Simulation summary

## bare ruthenium(0001), CF3COOH adsorbed, 1.01 nm² periodic slab model
r2SCAN+rVV10 results
dipole moment change per cell upon adsorption (positive end outward = positive): -0.08 e Å
adsorbate-induced work function shift: 0.12 eV
zero-point energy correction to the adsorption energy: -0.03 eV
entropy of adsorption in the harmonic approximation at 250 °C and 1 bar: -195 J/(mol K)

## amorphous SiO2 with 4.1 OH/nm², H2 adsorbed on a full inhibitor layer of butylphosphonic acid (bound by BuPO3H2 + OH* → PC4H10O3* + H2O; 3.4 per nm²), 1.45 nm² periodic slab model
r2SCAN+rVV10 results
remark: one patch of a glass that a learned potential made; the slab has a lower form
dipole moment change per cell upon adsorption (positive end outward = positive): -0.02 e Å
zero-point energy correction to the adsorption energy: 0.07 eV
entropy of adsorption in the harmonic approximation at 250 °C and 1 bar: -82 J/(mol K)

## Cu2O(100) with 5.6 bridging OH per nm² (a model of copper's native oxide), carrying the product of Ru(tmm)(CO)3 → Ru(tmm)(CO)2* + CO, H2 adsorbed, 1.43 nm² cell
r2SCAN+rVV10 results
remark: the precursor's own reaction is doubtful
dipole moment change per cell upon adsorption (positive end outward = positive): 0.01 e Å
zero-point energy correction to the adsorption energy: 0.04 eV

## amorphous Si3N4 with 4.3 NH2 and 4.3 NH per nm², 1-octanethiol adsorbed, 2.33 nm² cell
r2SCAN+rVV10 results
remark: one patch of a glass that a learned potential made; the slab has a lower form
dipole moment change per cell upon adsorption (positive end outward = positive): -0.13 e Å
zero-point energy correction to the adsorption energy: 0.05 eV
entropy of adsorption in the harmonic approximation at 250 °C and 1 bar: -215 J/(mol K)

## bare tungsten(110), isopropanol adsorbed, 1.13 nm² periodic slab model
r2SCAN+rVV10 results
dipole moment change per cell upon adsorption (positive end outward = positive): 0.68 e Å
adsorbate-induced work function shift: -1.10 eV
zero-point energy correction to the adsorption energy: 0.01 eV
entropy of adsorption in the harmonic approximation at 250 °C and 1 bar: -154 J/(mol K)

## bare TiN(100), trimethylaluminium adsorbed, 1.16 nm² cell
r2SCAN+rVV10 results
dipole moment change per cell upon adsorption (positive end outward = positive): -0.21 e Å
adsorbate-induced work function shift: 0.29 eV
zero-point energy correction to the adsorption energy: 0.08 eV
entropy of adsorption in the harmonic approximation at 250 °C and 1 bar: -213 J/(mol K)

## bare cobalt(0001), tetrakis(dimethylamido)molybdenum adsorbed, 0.84 nm² periodic slab model
r2SCAN+rVV10 results
remark: crowded by its periodic images
dipole moment change per cell upon adsorption (positive end outward = positive): 0.93 e Å
adsorbate-induced work function shift: -1.98 eV
zero-point energy correction to the adsorption energy: 0.09 eV
entropy of adsorption in the harmonic approximation at 250 °C and 1 bar: -279 J/(mol K)

## amorphous HfO2 with 6.7 OH/nm², (tert-butyl)phosphine adsorbed, 1.19 nm² periodic slab model
r2SCAN+rVV10 results
remark: one patch of a glass that a learned potential made
dipole moment change per cell upon adsorption (positive end outward = positive): 0.24 e Å
zero-point energy correction to the adsorption energy: 0.04 eV
entropy of adsorption in the harmonic approximation at 250 °C and 1 bar: -168 J/(mol K)

## Si0.5Ge0.5(100)-(2×1), with one H on each dimer atom, SiH4 adsorbed, 1.22 nm² cell
r2SCAN+rVV10 results
remark: one random arrangement of the alloy
dipole moment change per cell upon adsorption (positive end outward = positive): 0.01 e Å
zero-point energy correction to the adsorption energy: 0.03 eV
entropy of adsorption in the harmonic approximation at 250 °C and 1 bar: -103 J/(mol K)

## Si(100)-(2×1) with two Cl per dimer, one on each dimer atom, methylsilane adsorbed, 1.18 nm² periodic slab model
r2SCAN+rVV10 results
dipole moment change per cell upon adsorption (positive end outward = positive): -0.06 e Å
zero-point energy correction to the adsorption energy: 0.02 eV
entropy of adsorption in the harmonic approximation at 250 °C and 1 bar: -117 J/(mol K)

## bare molybdenum(110), pyridine adsorbed, 1.12 nm² periodic slab model
r2SCAN+rVV10 results
dipole moment change per cell upon adsorption (positive end outward = positive): 0.34 e Å
adsorbate-induced work function shift: -0.59 eV
zero-point energy correction to the adsorption energy: -0.09 eV
entropy of adsorption in the harmonic approximation at 250 °C and 1 bar: -193 J/(mol K)

## hydroxylated monoclinic ZrO2(-111), with 4.5 bridging OH per nm², carrying the product of MoCl5 → MoCl4* + Cl*, H2 adsorbed, 1.33 nm² periodic slab model
r2SCAN+rVV10 results
remark: the precursor's own reaction is doubtful; the reference surface relaxed to a lower form
dipole moment change per cell upon adsorption (positive end outward = positive): 0.02 e Å
zero-point energy correction to the adsorption energy: 0.07 eV
entropy of adsorption in the harmonic approximation at 250 °C and 1 bar: -84 J/(mol K)

## hydroxylated rutile SnO2(110), with 4.7 terminal OH and 4.7 bridging OH per nm², butanethiol adsorbed, 1.29 nm² cell
r2SCAN+rVV10 results
remark: sensitive to the slab's thickness
dipole moment change per cell upon adsorption (positive end outward = positive): 0.07 e Å
zero-point energy correction to the adsorption energy: 0.03 eV
entropy of adsorption in the harmonic approximation at 250 °C and 1 bar: -172 J/(mol K)

## bare CoSi2(111), ending in a Si-Co-Si trilayer, (dimethylamino)trimethylsilane adsorbed, 1.10 nm² cell
r2SCAN+rVV10 results
dipole moment change per cell upon adsorption (positive end outward = positive): 0.93 e Å
adsorbate-induced work function shift: -1.56 eV
zero-point energy correction to the adsorption energy: 0.08 eV
entropy of adsorption in the harmonic approximation at 250 °C and 1 bar: -210 J/(mol K)

## bare C54 TiSi2(001) surface, bis(tert-butylimido)bis(dimethylamido)molybdenum adsorbed, 1.57 nm² periodic slab model
r2SCAN+rVV10 results
remark: includes a rearrangement of the surface; the adsorbed molecule has a nearly broken bond; the slab has a lower form
dipole moment change per cell upon adsorption (positive end outward = positive): 0.56 e Å
adsorbate-induced work function shift: -0.67 eV
zero-point energy correction to the adsorption energy: 0.11 eV
entropy of adsorption in the harmonic approximation at 250 °C and 1 bar: -320 J/(mol K)

## amorphous Al2O3 with 7.2 OH/nm², H2 adsorbed on a full inhibitor layer of pivalic acid (bound by tBuCOOH + OH* → C5H9O2* + H2O; 3.6 per nm²), 1.11 nm² periodic slab model
r2SCAN+rVV10 results
remark: one patch of a glass that a learned potential made; the slab has a lower form
dipole moment change per cell upon adsorption (positive end outward = positive): -0.01 e Å
zero-point energy correction to the adsorption energy: 0.03 eV
entropy of adsorption in the harmonic approximation at 250 °C and 1 bar: -56 J/(mol K)

## amorphous TiO2 with 4.1 OH/nm², RuO4 adsorbed, 1.46 nm² periodic slab model
r2SCAN+rVV10 results
remark: one patch of a glass that a learned potential made
dipole moment change per cell upon adsorption (positive end outward = positive): 0.12 e Å
zero-point energy correction to the adsorption energy: 0.03 eV
entropy of adsorption in the harmonic approximation at 250 °C and 1 bar: -156 J/(mol K)

## H-terminated 4H-SiC(0001) (one H per surface Si atom), Mo(CO)6 adsorbed, 0.98 nm² periodic slab model
r2SCAN+rVV10 results
remark: on the hexagonally stacked one of this polytype's two terraces
dipole moment change per cell upon adsorption (positive end outward = positive): 0.01 e Å
zero-point energy correction to the adsorption energy: 0.01 eV
entropy of adsorption in the harmonic approximation at 250 °C and 1 bar: -161 J/(mol K)

## amorphous Ta2O5 with 4.7 OH per nm², carrying the product of O-H* + Ru(EtCp)2 → O-Ru(EtCp)* + EtCpH, H2 adsorbed, 1.27 nm² cell
r2SCAN+rVV10 results
remark: one patch of a glass that a learned potential made; the adsorbed molecule has a nearly broken bond; the slab has a lower form
dipole moment change per cell upon adsorption (positive end outward = positive): 0.03 e Å
zero-point energy correction to the adsorption energy: 0.15 eV
entropy of adsorption in the harmonic approximation at 250 °C and 1 bar: -126 J/(mol K)

## amorphous Si2N2O functionalized with NH2 at 1.7/nm², OH at 3.4/nm² and NH at 3.4/nm², Si3H8 adsorbed, 1.18 nm² periodic slab model
r2SCAN+rVV10 results
remark: one patch of a glass that a learned potential made; the slab has a lower form
dipole moment change per cell upon adsorption (positive end outward = positive): -0.14 e Å
zero-point energy correction to the adsorption energy: 0.05 eV
entropy of adsorption in the harmonic approximation at 250 °C and 1 bar: -174 J/(mol K)